Simulation summary

[HSE06 hybrid DFT] rhombohedral AgRh2CoAl4 (R-3m, no. 166): theoretical band gap = 0.00 eV
[EV93] triclinic C6H22Br4N2Sn (P-1, no. 2): electron effective mass = 1.17 m₀
[PET-OMAD-S (machine-learned potential)] tetragonal Zr4MoN4 (I4/m, no. 87): bulk modulus K = 217 GPa
[MACE-MPA-0 (machine-learned potential)] Sc5AlGaN7 (R3m), -1% biaxial strain in the (0001) plane: energy relative to the unstrained structure = 3.477 meV/atom, average of the two in-plane principal stresses (tension taken as positive) = -5.270 GPa
[HSE06 hybrid DFT] tetragonal ordered In0.5Al0.5Se (I-42d, no. 122), external pressure of 1 GPa: volumetric strain = -3.985 %
[MACE-MPA-0 (machine-learned potential)] tetragonal Mn2FeGe (P4/mmm, no. 123): formation energy = -0.09 eV/atom
[GGA-PBEsol] Al2B2P3Sb (R3m): direction-averaged hole mass mh (harmonic mean) = 0.304 m₀
[GGA-PBEsol] monoclinic Pd5Si2 (C2/c, no. 15), external pressure of 4 GPa: electronic DOS in a window of about ±0.4 eV centered on the Fermi energy = 0.325 states/eV per atom